DFT-r2SCAN run on ordered Cd₀.₅Zn₀.₅O (space group I4₁/amd), using the MgZnO₂ cell parameters finished: mean nearest-neighbour distance = 2.000 Å, avg. NN distance at the Cd site (6 neighbors) = 2.180 Å
DFT-PBEsol run on ordered In₀.₅Al₀.₅N (space group P3m1), (0001) plane strained biaxially by +1.6%, remaining dimensions unchanged finished: mean nearest-neighbour distance = 1.972 Å, minimum first-shell coordination distance d_min of In = 2.114 Å, first-shell In bond distance (max.) = 2.196 Å
DFT-PBEsol run on Al2AsSb (space group P-4m2), +2.4% uniaxial strain along [001], other dimensions held finished: mean nearest-neighbour distance = 2.555 Å, minimum first-shell coordination distance d_min of As = 2.522 Å, first-shell As bond distance (max.) = 2.522 Å
DFT-PBEsol run on TaMoC₂ (space group P3̄m1), using the TaNbC₂ cell parameters finished: mean nearest-neighbour distance = 2.258 Å, avg. NN distance at the Mo site (6 neighbors) = 2.250 Å
DFT-PBEsol run on YTiSn (space group P4/nmm), using the YTiGe cell parameters finished: mean nearest-neighbour distance = 2.828 Å, avg. NN distance at the Sn site (9 neighbors) = 2.872 Å
DFT-PBEsol run on PtAg (space group P4/mmm), using the PtZn cell parameters finished: mean nearest-neighbour distance = 2.652 Å, avg. NN distance at the Ag site (12 neighbors) = 2.713 Å
DFT-PBEsol run on LiYS₂ (space group R3̄m), using the LiYSe₂ cell parameters finished: mean nearest-neighbour distance = 2.790 Å, avg. NN distance at the S site (6 neighbors) = 2.814 Å
DFT-PBEsol run on WMoBSi (space group P3m1), on the lattice of WMoCSi finished: mean nearest-neighbour distance = 2.286 Å, avg. NN distance at the B site (6 neighbors) = 2.218 Å
DFT-r2SCAN run on Li3As (space group P63/mmc), on the lattice of Li3P finished: mean nearest-neighbour distance = 2.456 Å, avg. NN distance at the As site (11 neighbors) = 2.614 Å
DFT-PBEsol run on zinc-blende CdS (space group F-43m), +2.4% biaxial strain in the (001) plane, other dimensions held finished: mean nearest-neighbour distance = 2.566 Å, minimum first-shell coordination distance d_min of Cd = 2.566 Å, first-shell Cd bond distance (max.) = 2.566 Å
DFT-PBEsol run on PtCuAl3 (space group P3m1), on the lattice of CoCuAl3 finished: mean nearest-neighbour distance = 2.399 Å, avg. NN distance at the Pt site (11 neighbors) = 2.566 Å
DFT-PBEsol run on AgAl₄ (space group I4/m), using the CuAl₄ cell parameters finished: mean nearest-neighbour distance = 2.738 Å, avg. NN distance at the Ag site (12 neighbors) = 2.773 Å
DFT-PBEsol run on GaN, (0001) plane strained biaxially by -3%, remaining dimensions unchanged finished: mean nearest-neighbour distance = 1.905 Å, minimum first-shell coordination distance d_min of Ga = 1.905 Å, first-shell Ga bond distance (max.) = 1.922 Å
DFT-PBEsol run on body-centered cubic K (remark: doubtful) finished: mean nearest-neighbour distance = 4.512 Å, cell length a = 5.209 Å, avg. NN distance at the K site (8 neighbors) = 4.512 Å [experiment: a = 5.344 Å (bcc, 298 K)]
DFT-PBEsol run on NbRuSb (space group F4̄3m), using the NbFeSb cell parameters finished: mean nearest-neighbour distance = 2.549 Å, avg. NN distance at the Ru site (8 neighbors) = 2.549 Å
DFT-PBEsol run on Na₂PtH₄ (space group I4/mmm), (001) plane strained biaxially by +2%, remaining dimensions unchanged finished: mean nearest-neighbour distance = 1.897 Å, minimum first-shell coordination distance d_min of Na = 2.513 Å, first-shell Na bond distance (max.) = 2.513 Å
DFT-PBEsol run on antifluorite Na₂O, -3% [001] uniaxial strain, lateral dimensions fixed finished: mean nearest-neighbour distance = 2.375 Å, minimum first-shell coordination distance d_min of Na = 2.375 Å, first-shell Na bond distance (max.) = 2.375 Å
DFT-PBEsol run on TaHfC2 (space group P4/mmm), on the lattice of TaNbC2 finished: mean nearest-neighbour distance = 2.221 Å, avg. NN distance at the Hf site (6 neighbors) = 2.223 Å
DFT-PBEsol run on CsCl-type RbBr (space group Pm3̄m), using the CsBr cell parameters finished: mean nearest-neighbour distance = 3.678 Å, avg. NN distance at the Rb site (8 neighbors) = 3.678 Å
DFT-PBEsol run on 2H-SiC, (0001) plane strained biaxially by +1.6%, remaining dimensions unchanged finished: mean nearest-neighbour distance = 1.906 Å, minimum first-shell coordination distance d_min of C = 1.906 Å, first-shell C bond distance (max.) = 1.908 Å
DFT-PBEsol run on B1 MgS, (001) plane strained biaxially by +2%, remaining dimensions unchanged finished: mean nearest-neighbour distance = 2.589 Å, minimum first-shell coordination distance d_min of Mg = 2.589 Å, first-shell Mg bond distance (max.) = 2.641 Å
DFT-PBEsol run on wurtzite ZnO (space group P63mc), +1.6% biaxial strain in the (0001) plane, other dimensions held finished: mean nearest-neighbour distance = 1.995 Å, minimum first-shell coordination distance d_min of O = 1.995 Å, first-shell O bond distance (max.) = 2.001 Å
DFT-PBEsol run on ordered In₀.₂₅Al₀.₇₅P (space group P4̄m2), using the InGa₃P₄ cell parameters finished: mean nearest-neighbour distance = 2.384 Å, avg. NN distance at the Al site (4 neighbors) = 2.369 Å
DFT-PBEsol run on AlN, (101̄0) plane strained biaxially by +1%, remaining dimensions unchanged finished: mean nearest-neighbour distance = 1.902 Å, minimum first-shell coordination distance d_min of N = 1.902 Å, first-shell N bond distance (max.) = 1.919 Å
DFT-PBEsol run on Zr₃MoAl₂N₂ (space group P3m1), using the Ti₃MoAl₂N₂ cell parameters finished: mean nearest-neighbour distance = 2.255 Å, avg. NN distance at the Zr site (3 neighbors) = 2.145 Å
DFT-PBEsol run on hexagonal close-packed Lu, (0001) plane strained biaxially by +3%, remaining dimensions unchanged finished: mean nearest-neighbour distance = 3.371 Å, minimum first-shell coordination distance d_min of Lu = 3.371 Å, first-shell Lu bond distance (max.) = 3.549 Å
DFT-PBEsol run on ZrNiGe (space group F-43m), on the lattice of TiNiGe finished: mean nearest-neighbour distance = 2.421 Å, avg. NN distance at the Zr site (4 neighbors) = 2.421 Å
DFT-PBEsol run on AlSb, (001) plane strained biaxially by +4.5%, remaining dimensions unchanged finished: mean nearest-neighbour distance = 2.746 Å, minimum first-shell coordination distance d_min of Al = 2.746 Å, first-shell Al bond distance (max.) = 2.746 Å
DFT-PBEsol run on Ca₂N (space group R3̄m), (0001) plane strained biaxially by +1.5%, remaining dimensions unchanged finished: mean nearest-neighbour distance = 2.422 Å, minimum first-shell coordination distance d_min of Ca = 2.422 Å, first-shell Ca bond distance (max.) = 2.422 Å
DFT-PBEsol run on zinc-blende CdTe (space group F-43m), -3% uniaxial strain along [111], other dimensions held finished: mean nearest-neighbour distance = 2.777 Å, minimum first-shell coordination distance d_min of Te = 2.777 Å, first-shell Te bond distance (max.) = 2.787 Å
DFT-PBEsol run on GaAlP2 (space group P-4m2), +3.6% biaxial strain in the (110) plane, other dimensions held finished: mean nearest-neighbour distance = 2.418 Å, minimum first-shell coordination distance d_min of P = 2.418 Å, first-shell P bond distance (max.) = 2.418 Å
DFT-PBEsol run on GaAs, (001) plane strained biaxially by +2.4%, remaining dimensions unchanged finished: mean nearest-neighbour distance = 2.491 Å, minimum first-shell coordination distance d_min of Ga = 2.491 Å, first-shell Ga bond distance (max.) = 2.491 Å